First-principles data

formula  space group  case  theory  remark  equilibrium charge state q at the dislocation core for E$_{F}$ = E$_{VBM}$ + E$_{g}$/2 [e]  lowest-formation-energy charge state in the bulk crystal, E$_{F}$ at midgap [e]
gallium arsenide GaAs  F$\bar{4}$3m  substitutional C on the As site at the Ga core of the vacancy Frank partial, partial with b = 1/3⟨111⟩ bounding a (111) stacking fault, ξ ∥ ⟨110⟩, lowest-energy core of those found, 1 defect per 16.0 Å of line length  HSE06 on r²SCAN geometries  not checked against measurements  -1  -1